First-principles data

Within r²SCAN+U shifted to the HSE06 gap, MgCoF₅ in C2/c, #15 is found to have a refractive index at long wavelengths of 1.52, an electronic permittivity of 2.32, a refractive index at 589 nm of 1.55, a birefringence at long wavelengths of 0.119, a birefringence at 589 nm of 0.138 and a Abbe number of 30.
LiGaSi in F4̄3m, #216 was studied in r²SCAN shifted to the HSE06 gap, where its refractive index at long wavelengths equals 3.97, its electronic permittivity equals 15.7, its refractive index at 589 nm equals 5.76, its onset of direct absorption at 1 per μm equals 2.14 eV, its calculated onset above band gap equals 1.59 eV and its onset of direct absorption at 10 per μm equals 2.16 eV.
Within r²SCAN shifted to the HSE06 gap, Hf7TiO16 in P-1 is found to have a refractive index at long wavelengths of 2.10, an electronic permittivity of 4.42, a refractive index at 589 nm of 2.14, a birefringence at long wavelengths of 0.071, a birefringence at 589 nm of 0.078 and a Abbe number of 40.
TlBaVO₄ in Pnma, #62 was studied in r²SCAN shifted to the HSE06 gap, where its refractive index at long wavelengths equals 2.07, its electronic permittivity equals 4.28, its refractive index at 589 nm equals 2.13, its birefringence at long wavelengths equals 0.028, its birefringence at 589 nm equals 0.033 and its Abbe number equals 25.
Within r²SCAN+rVV10 shifted to the HSE06 gap, Ca₄AsSe₂Cl in I4/mmm, #139 is found to have a refractive index at long wavelengths of 2.33, an electronic permittivity of 5.42, a refractive index at 589 nm of 2.55, a birefringence at long wavelengths of 0.035, a birefringence at 589 nm of 0.132 and an onset of direct absorption at 1 per μm of 2.28 eV.
C₇H₂N₄O₄ in P2₁/c, #14 was studied in r²SCAN+rVV10 shifted to the HSE06 gap, where its refractive index at long wavelengths equals 2.03, its electronic permittivity equals 4.12, its refractive index at 589 nm equals 2.41, its birefringence at long wavelengths equals 0.842, its birefringence at 589 nm equals 1.340 and its onset of direct absorption at 1 per μm equals 2.25 eV.
CoU₂F₁₀·8H₂O in P2₁/c, #14 was studied in r²SCAN+U+rVV10 shifted to the HSE06 gap, where its refractive index at long wavelengths equals 1.53, its electronic permittivity equals 2.33, its refractive index at 589 nm equals 1.54, its birefringence at long wavelengths equals 0.014, its birefringence at 589 nm equals 0.015 and its Abbe number equals 66.
Within r²SCAN+rVV10 shifted to the HSE06 gap, C₇H₃KN₂O₆ in C2/c, #15 is found to have a refractive index at long wavelengths of 1.77, an electronic permittivity of 3.12, a refractive index at 589 nm of 1.82, a birefringence at long wavelengths of 0.461, a birefringence at 589 nm of 0.520 and a Abbe number of 19.
Within r²SCAN shifted to the HSE06 gap, M-EuTaO₄ is found to have a refractive index at long wavelengths of 2.02, an electronic permittivity of 4.08, a refractive index at 589 nm of 2.06, a birefringence at long wavelengths of 0.064, a birefringence at 589 nm of 0.065 and a Abbe number of 27.
C₁₈H₈CuF₄N₂O₄ in P1̄, #2 was studied in r²SCAN+rVV10 shifted to the HSE06 gap, where its refractive index at long wavelengths equals 1.77, its electronic permittivity equals 3.14, its refractive index at 589 nm equals 1.81, its birefringence at long wavelengths equals 0.306, its birefringence at 589 nm equals 0.345 and its Abbe number equals 25.
Within r²SCAN+rVV10 shifted to the HSE06 gap, C₆H₁₂O₁₄P₂Zn in P1̄, #2 is found to have a refractive index at long wavelengths of 1.64, an electronic permittivity of 2.69, a refractive index at 589 nm of 1.66, a birefringence at long wavelengths of 0.219, a birefringence at 589 nm of 0.244 and a Abbe number of 41.
Within r²SCAN+U shifted to the HSE06 gap, ZnNi₄O₈ in R3̄m, #166 is found to have a refractive index at long wavelengths of 2.60, an electronic permittivity of 6.77, a refractive index at 589 nm of 2.92, a birefringence at long wavelengths of 0.400, a birefringence at 589 nm of 0.507 and an onset of direct absorption at 1 per μm of 2.17 eV.
AgInGeSe₄ in I4̄, #82 was studied in r²SCAN+rVV10 shifted to the HSE06 gap, where its refractive index at long wavelengths equals 2.77, its electronic permittivity equals 7.68, its refractive index at 589 nm equals 3.19, its birefringence at long wavelengths equals 0.040, its birefringence at 589 nm equals 0.049 and its onset of direct absorption at 1 per μm equals 1.92 eV.
Within r²SCAN+rVV10 shifted to the HSE06 gap, C₆H₁₀Cl₆N₄Sn in P2₁/c, #14 is found to have a refractive index at long wavelengths of 1.75, an electronic permittivity of 3.08, a refractive index at 589 nm of 1.79, a birefringence at long wavelengths of 0.146, a birefringence at 589 nm of 0.158 and a Abbe number of 32.
MoP₂O₇ in Pa3̄, #205 was studied in r²SCAN+U shifted to the HSE06 gap, where its refractive index at long wavelengths equals 1.79, its electronic permittivity equals 3.21, its refractive index at 589 nm equals 1.81, its onset of direct absorption at 1 per μm equals 1.73 eV, its calculated onset above band gap equals 0.02 eV and its onset of direct absorption at 10 per μm equals 3.53 eV.
Within r²SCAN+rVV10 shifted to the HSE06 gap, Na3CaEu2BiSb2 in Amm2 is found to have a refractive index at long wavelengths of 3.00, an electronic permittivity of 8.98, a refractive index at 589 nm of 3.11, a birefringence at long wavelengths of 0.263, a birefringence at 589 nm of 0.298 and an onset of direct absorption at 1 per μm of 1.14 eV.